Q: What does r2SCAN+SOC give for electrons in ScRhSi2 (space group Pnma) (remark: The undoped crystal's own electrons and holes change the coefficient by 10 μV/K or more up to 10²¹ per cm³ at 300 K, up to 10²¹ at 600 K and up to 10²¹ at 900 K, and the second set's often at heavier doping and lower temperature too. Those values, of which some even have their sign reversed, hang on the overlap, and on giving electrons and holes the same relaxation time. HSE06 gives these bands no gap)?
A: The Seebeck coefficient at 300 K (doping 1e+20 per cm³) is 3 μV/K and the Seebeck coefficient at 300 K (doping 1e+21 per cm³) is 8 μV/K.